First-principles data

Calculations on P on O's site in cubic Sc2O3 (Ia-3) with r²SCAN yield a Bader charge of the P atom in charge state +7 of 3.89 e.